Sn2Ir2Cd in P-3m1, (0001) biaxial strain, ε = +1%; PBEsol (remark: without LO-TO splitting); highest zone-center phonon frequency: 200 cm⁻¹